When a Zn atom occupying an Al lattice site (ZnAl) (site 1 of 2) in trigonal AlGaInP3 (space group No. 156) (site fraction 1/6) is calculated with SevenNet-l3i5 (machine-learned potential), the substitution energy is 0.86 eV. We ran PBEsol on orthorhombic Fe2NiPt (space group No. 47) and found that its volume is 12.1 Å³/atom. We ran r2SCAN on the (100) surface of Pt2GeSi (space group Pmma) (7.3 Å film) and found that its calculated band gap is 0.00 eV. When the (110) surface plane of Cu (copper) (8.9 Å thick film) is calculated with PBEsol+D3(BJ), the density of states within about 0.2 eV of the Fermi level is 0.288 states/eV per atom. We ran PET-MAD-S 1.6+D3(BJ) (machine-learned potential) on Bi4TeSe5 (space group R3m) and found that its volume is 29.7 Å³/atom. We ran PBE on a Pt2Mo-type Ni2V(001) slab (7.5 Å thick film) and found that its work function is 4.92 eV. We ran LDA on hexagonal Al5Ta (space group No. 182) and found that its density of states within about 0.4 eV of the Fermi level is 0.476 states/eV per atom. When monoclinic AlAs4BGa2 (space group No. 6) is calculated with PBE, the mean distance from Al to its 4 nearest neighbours is 2.455 Å and the mean distance from B to its 4 nearest neighbours is 2.185 Å. When a neutral vacancy on the Hg sublattice (VHg) in rhombohedral HgLi (space group No. 166) (supercell of 32 atoms) is calculated with PBE+D3, the density of states within about 0.4 eV of the Fermi level is 0.333 states/eV per atom. When a two-dimensional structure of NbPtS4Se2Sn is calculated with PET-MAD-S 1.6 (machine-learned potential), the formation energy is -0.61 eV/atom. We ran PBE on neutral Sn on the Te site (SnTe) (next to 2 Pb and 4 Sn) in cubic PbSn3Te4 (space group No. 221) (supercell of 32 atoms) and found that its calculated gap between filled and empty levels is 0.000 eV. We ran PBEsol on a rhombohedral GaInPSb(11-20) slab (space group No. 160) (8.4 Å thick film) and found that its ionization potential is 4.83 eV. We ran r2SCAN on a (110) slab of NbC (niobium carbide) (around 13 angstroms thick, outermost niobium swapped out for tungsten) and found that its density of states within about 0.2 eV of the Fermi level is 0.358 states/eV per atom. We ran PBE on tetragonal N5Sc3Y2 (space group No. 139) and found that its calculated gap between filled and empty levels is 0.059 eV. We ran PBE+D3(BJ) on I substituting for Se (next to 1 Nb and 2 Ti) in TiNbSe2Te2 (space group Pm) (1 in 8) and found that its lattice constant a is 6.196 Å, its lattice constant b is 3.574 Å, its lattice constant c is 6.407 Å, its mean distance from the doped site to its 3 nearest neighbours is 2.805 Å and its change in volume per atom is 2.543 %. We ran PBE+D3(BJ) on a neutral vacancy on the Se sublattice (VSe) in trigonal MoS3SeW (space group No. 156) (supercell of 24 atoms) and found that its mean outward shift of the defect site's first shell of neighbours is -0.044 Å and its largest shift of a host atom is 0.056 Å. When a rhombohedral Ca2SeTe(11-20) slab (space group No. 160) (7.1 Å thick film) is calculated with HSE06@PBE, the electron affinity is 2.36 eV. When neutral P on the Cr site (PCr) in hexagonal Cr2P3W (space group No. 187) (supercell of 24 atoms) is calculated with PBE, the density of states within about 0.4 eV of the Fermi level is 0.561 states/eV per atom. We ran PBEsol on a neutral vacancy on the Cl sublattice (VCl) in antifluorite potassium hexachloroplatinate (36-site supercell, all Δμ = 0 relative to the elemental phases) and found that its formation energy is 1.74 eV. We ran PBE+D3(BJ) on a two-dimensional structure of orthorhombic LaTe6Y (space group No. 38) (1-layer slab) (remark: doubtful) and found that its cleavage energy is 0.44 J/m2. We ran PBE+D3(BJ) on a two-dimensional structure of tetragonal barium tetrafluorostannate (number of layers: 2) and found that its ionization potential is 5.57 eV. When Sb substituting for Si in Be2YNbSiGe (space group P3m1) (25% Sb) is calculated with PBE, the density of states within about 0.4 eV of the Fermi level is 0.286 states/eV per atom. When the (111) surface of NiSi2 (space group Fm-3m) (6.3 Å film) is calculated with PBE, the surface energy is 1.03 J/m2. We ran PBEsol on a neutral vacancy on the Zn sublattice (VZn) in cubic ReScTaZn (space group No. 216) (supercell of 32 atoms) and found that its density of states within about 0.4 eV of the Fermi level is 0.657 states/eV per atom. We ran PBE on a Zn atom occupying a Ga lattice site (ZnGa) in trigonal GaInN3Sc (space group No. 156) (site fraction 1/4) (remark: doubtful) and found that its net spin moment of the cell is 0.277 μB and its largest spin moment on one atom is 0.040 μB. When a S atom occupying a Br lattice site (SBr) in tetragonal Br4F2Mg3 (space group No. 139) (site fraction 1/16) is calculated with r2SCAN (remark: doubtful: it includes the strain energy of another functional's geometry), the substitution energy is 2.21 eV. When a hexagonal BaTl2(10-10) slab (space group No. 194) (9.1 Å thick film) is calculated with PET-OMat-S (machine-learned potential), the surface energy is 0.60 J/m2. We ran r2SCAN on a corundum-type gallium oxide(0001) slab (6.7 Å thick film) and found that its mean distance to the nearest neighbour is 1.865 Å, its distance between the film's outermost nuclei is 4.547 Å and its shortest distance between two atoms is 1.779 Å. When cubic CoFe3Ti4 (space group No. 229) is calculated with PBE, the formation energy is -0.42 eV/atom. We ran PBE on Ga substituting for Ge in Y2Ti2GeSi (space group P4mm) (1 in 4) (remark: doubtful: it includes the strain energy of another functional's geometry) and found that its substitution energy is 0.95 eV. We ran HSE06@PBE on CaC2-type barium peroxide and found that its calculated band gap is 3.95 eV. When a rock-salt lead telluride(001) slab (13.1 Å thick film) is calculated with HSE06@PBE, the calculated band gap is 1.54 eV. In experiments on bulk PbTe (Fm-3m), the band gap is 0.3 eV (298 K).